Computed values

compound & symmetry & method & result \\
\hline
ScAlO3 & R-3 & hybrid DFT (HSE06) & computed E_gap 6.39 eV \\
In2 O6 Te1 & P321 & hybrid DFT (HSE06) & magnetic moment per atom 0.00 μB/atom \\
BeTaBO5 & P4/nmm & DFT (r2SCAN) & compression modulus 192 GPa \\
Br8 Mn4 Pb3 S4 Sr1 & Pm & r2SCAN+U+rVV10 & magnetic moment per atom 0.00 μB/atom \\